Calculated properties

| formula | symmetry | functional | remark | result |
|---|---|---|---|---|
| LiNa2K3TeO6 | Cc | DFT-r2SCAN | signs depend on the cell's orientation | Pockels coefficient (r33) -0.09 pm/V; Pockels coefficient (r13) -0.04 pm/V; Pockels coefficient (r62) -0.03 pm/V; Pockels coefficient (r23) 0.00 pm/V |
| ZnSrB2O5 | C2 | DFT-r2SCAN | signs depend on the cell's orientation | Pockels coefficient (r22) 0.57 pm/V; Pockels coefficient (r43) -0.50 pm/V |
| SbSeS5 | P1 | r2SCAN and r2SCAN+rVV10 | signs depend on the cell's orientation | Pockels coefficient (r22) -8.03 pm/V; Pockels coefficient (r33) -5.42 pm/V; Pockels coefficient (r31) 4.85 pm/V; Pockels coefficient (r43) -4.61 pm/V; Pockels coefficient (r23) -4.07 pm/V; Pockels coefficient (r42) -3.72 pm/V |
| AuPS2 | Pm | r2SCAN and r2SCAN+rVV10 | signs depend on the cell's orientation | Pockels coefficient (r42) -4.48 pm/V; Pockels coefficient (r31) -2.87 pm/V; Pockels coefficient (r53) -1.95 pm/V; Pockels coefficient (r11) 1.70 pm/V; Pockels coefficient (r23) -0.79 pm/V; Pockels coefficient (r62) -0.69 pm/V |